Simulation summary

Ta₂FePtSn₂ (I-42d, No. 122) by DFT-HSE06 → calculated electronic band gap 1.4 eV
manganese tellurite (Pnma, No. 62) by r2SCAN+U shifted to the HSE06 gap → long-wavelength refractive index 2.14, optical permittivity ε_opt 4.59, index of refraction at 589 nm 2.21, double refraction at long wavelengths 0.122, double refraction for 589 nm light 0.132, constringence 23
CrSnO₄ (C2/m, No. 12) by r2SCAN+U shifted to the HSE06 gap → long-wavelength refractive index 2.46, optical permittivity ε_opt 6.04, index of refraction at 589 nm 2.86, double refraction at long wavelengths 0.717, double refraction for 589 nm light 1.252, direct optical absorption onset E_onset at 1 μm⁻¹ 1.91 eV
Rb₂PoCl₄ (I4/mmm, No. 139) by r2SCAN+rVV10 → average volume per atom 33 A^3/atom